With PBEsol, we obtain for Ga4Al2N3P3 (Cm) (remark: doubtful) a density of states within about 0.4 eV of the Fermi level of 0.029 states/eV per atom. With PBEsol, we obtain for a sheet of TaMoSe4 (tantalum molybdenum selenide) (Cm) (2 layers) a density of states at the Fermi level of 0.590 states/eV per atom. Calculations on a sheet of VHfS4 (vanadium hafnium sulfide) (P2/m) (1 layer) with LDA yield a net moment of 0.1 μB per atom. With LDA, we obtain for a Bi_Cd center in CdZn3S3Se (R3m) (1 in 4) a net spin moment of the cell of 0.926 μB and a largest spin moment on one atom of 0.494 μB. With RPBE, we obtain for La3TiAl2O9 (lanthanum titanium aluminum oxide) (P-3m1) a largest spin moment on one atom of 0.561 μB. Calculations on a Bi_W center (site 1 of 2) in tungsten mononitride (WN) (P63/mmc) (6.25% Bi) with RPBE (remark: doubtful: differences from other cells or methods may come from unequal k-meshes, smearings or other settings) yield a density of states within about 0.4 eV of the Fermi level of 0.377 states/eV per atom. With PBEsol, we obtain for Cd2Mg5Hg3S8TeSe (Pm) a mean distance from Hg to its 4 nearest neighbours of 2.585 Å and a mean distance from Mg to its 4 nearest neighbours of 2.516 Å. Calculations on Mg3HgGe2Se8 (C2) with PET-OMat-S (machine-learned potential) yield an energy of formation of -0.7 eV per atom. Calculations on LaPt2GeSi (P4/nmm) with PBE yield a density of states within about 0.2 eV of the Fermi level of 0.554 states/eV per atom. Calculations on a Pb_Al center in scandium orthoaluminate (ScAlO3) (R3c) (12.5% Pb) with PBE yield a net spin moment of the cell of 0.999 μB and a largest spin moment on one atom of 0.255 μB. With PBE, we obtain for a (110)-oriented surface of Ni-Sn compound Ni3Sn4 (C2/m) (3.9 Å film) a surface energy of 1.0 J/m². Calculations on Zr3O (zirconium oxide) (P6322) with PBE yield a density of states within about 0.4 eV of the Fermi level of 0.704 states/eV per atom. With PBE+D3(BJ), we obtain for a sheet of SnPtS4 (tin platinum sulfide) (P2/m) (2 layers) a cleavage energy of 0.4 J/m². Calculations on the (001) surface of RuO2 (Pa-3) (4.8 Å film) with RPBE (remark: doubtful: it includes the strain energy of another functional's geometry) yield a surface energy of 1.2 J/m². With r²SCAN, we obtain for a (11-20)-oriented surface of InAlN2 (indium aluminum nitride) (R3m) (6.6 Å film) a calculated band gap of 1.3 eV. Experimentally, Al0.5In0.5N (alloy, wurtzite, P63mc) has an optical gap of 2.56 eV (film, sputtered on sapphire, degenerate n-type 10^20-10^21 cm-3, Burstein-Moss shifted). With AM05, we obtain for TiTaSi4 (titanium tantalum silicide) (Amm2) a density of states within about 0.2 eV of the Fermi level of 0.454 states/eV per atom.